Computed values

a-InGaZnO4 (cooling rate 270 K/ps), Zn atom (bonded to 4 O; 3.60 Å from the defect) at interstitial H (charge -1; as a hydroxyl; nearest metals In at 2.5 Å, In at 2.5 Å, In at 2.8 Å, Zn at 2.8 Å and In at 3.0 Å) / LAK on r2SCAN geometries (remark: such values missed their lab check; a learned potential made the glass; metals trap two of the electrons, and in HSE06 such forms are almost never as stable as charge +1) / ⁶⁷Zn NMR quadrupolar coupling parameter C_Q: 21.9 MHz
amorphous indium gallium zinc oxide with an atomic ratio of In:Ga:Zn = 1:3:6, Zn atom (bonded to 5 O; to 4 O without the defect; 2.46 Å from the defect) at interstitial H (charge -1; as a hydroxyl; nearest metals Zn at 2.5 Å, Ga at 2.5 Å, In at 2.6 Å, Zn at 2.6 Å and Zn at 2.9 Å) / r2SCAN meta-GGA (remark: such values missed their lab check; a learned potential made the glass; metals trap two of the electrons, and in HSE06 such forms are almost never as stable as charge +1; includes a lasting rearrangement of the glass) / ⁶⁷Zn NMR quadrupolar coupling parameter C_Q: -8.1 MHz / quadrupolar asymmetry: 0.82
amorphous In-Zn oxide (In:Zn = 2:1), Zn atom (bonded to 4 O at 1.88 to 2.05 Å), defect-free, quenched sample 1 / LAK on r2SCAN geometries (remark: such values missed their lab check; a learned potential made the glass; the sign means little, as η is near 1) / ⁶⁷Zn NMR quadrupolar coupling parameter C_Q: 21.0 MHz
amorphous indium gallium zinc oxide with an atomic ratio of In:Ga:Zn = 4:2:3, Zn atom (bonded to 4 O at 1.93 to 2.01 Å), defect-free, quenched sample 1 / HSE06 on r2SCAN geometries (remark: such values missed their lab check; a learned potential made the glass; the sign means little, as η is near 1) / ⁶⁷Zn NMR quadrupolar coupling parameter C_Q: 14.3 MHz
amorphous In-Ga-Zn oxide (In:Ga:Zn = 5:1:3), Zn atom (bonded to 4 O; 3.63 Å from the defect) at an O vacancy holding two H (charge 0; as two H on metals; the missing O was bonded to 3 In and 1 Ga; nearest metals Ga at 1.9 Å, In at 2.3 Å, In at 2.3 Å, In at 2.4 Å and In at 3.5 Å) / HSE06 on r2SCAN geometries (remark: such values missed their lab check; a learned potential made the glass) / ⁶⁷Zn NMR quadrupolar coupling parameter C_Q: 31.2 MHz
amorphous indium gallium zinc oxide with an atomic ratio of In:Ga:Zn = 2:1:1, Zn atom (bonded to 4 O; 2.56 Å from the defect) at interstitial H (charge +1; as a hydroxyl; nearest metals Ga at 2.5 Å, Zn at 2.6 Å, In at 2.7 Å, Zn at 2.8 Å and In at 3.0 Å) / r2SCAN meta-GGA (remark: such values missed their lab check; a learned potential made the glass; includes a lasting rearrangement of the glass) / ⁶⁷Zn NMR quadrupolar coupling parameter C_Q: 31.6 MHz / quadrupolar asymmetry: 0.48
amorphous gallium-zinc oxide (1:2 Ga:Zn), Zn atom (bonded to 5 O; 2.64 Å from the defect) at interstitial H (charge +1; as a hydroxyl; nearest metals Ga at 2.4 Å, Zn at 2.5 Å, Zn at 2.6 Å, Ga at 2.8 Å and Zn at 3.1 Å) / r2SCAN meta-GGA (remark: such values missed their lab check; a learned potential made the glass) / ⁶⁷Zn NMR quadrupolar coupling parameter C_Q: 34.9 MHz / quadrupolar asymmetry: 0.38
amorphous indium gallium zinc oxide with an atomic ratio of In:Ga:Zn = 1:4:1, Zn atom (neighbours O at 1.94, 1.95, 2.26 and 2.36 Å; H at 1.58 Å; nearest metal Ga at 2.92 Å; 1.58 Å from the defect) at interstitial H (charge -1; as H on metal; nearest metals Zn at 1.6 Å, Ga at 1.8 Å, Ga at 2.7 Å, Ga at 3.4 Å and Ga at 3.4 Å) / r2SCAN meta-GGA (remark: such values missed their lab check; a learned potential made the glass; usually not the lowest form at this charge) / ⁶⁷Zn NMR quadrupolar coupling parameter C_Q: 28.0 MHz / quadrupolar asymmetry: 0.66